Simulation summary

Ag10 Au2 In3 Sn1 (space group Pmmm, orthorhombic) by BEEF-vdW (remark: doubtful) → density of states within about 0.4 eV of the Fermi level 0.347 states/eV per atom
Al2 Ga1 Mn1 (space group P6₃/mmc, hexagonal), spins up-down-up-down by MGGAC → density of states within about 0.4 eV of the Fermi level 0.431 states/eV per atom, largest spin moment on one atom 2.744 μB
C1 N4 O1 Zr6 (space group C2, monoclinic), -1.5% biaxial strain in the (001) plane by r2SCAN meta-GGA → density of states within about 0.4 eV of the Fermi level 0.288 states/eV per atom, energy relative to the unstrained cell 8.117 meV/atom, mean in-plane stress, positive in tension -7.036 GPa
Cr1 Pb1 Rh2 (space group I4/mmm, tetragonal), -1% biaxial strain in the (001) plane by LDA (VWN) → density of states within about 0.4 eV of the Fermi level 0.673 states/eV per atom, largest spin moment on one atom 2.788 μB